| crystal | system | theory | remark | initial-state contribution to the O 1s binding energy shift from the average over O atoms in the defect-free film [eV] | change in the atom's initial-state O 1s binding energy on introducing the defect [eV] |
|---|---|---|---|---|---|
| amorphous gallium-zinc oxide (5:1 Ga:Zn) | O atom (bonded to 3 Ga and 1 Zn; 2.95 Å from the defect) at an O vacancy holding one H (charge -1; as H on metal; the missing O was bonded to 3 Ga; nearest metals Ga at 1.9 Å, Ga at 2.0 Å, Ga at 2.5 Å, Ga at 2.9 Å and Zn at 3.0 Å) | DFT-r2SCAN | not checked against measurements; a learned potential made the glass; metals trap two of the electrons; includes a lasting rearrangement of the glass; without the cell's charged background, about 0.2 eV higher per unit of positive charge; with the core hole its sign may differ | 0.93 | 0.19 |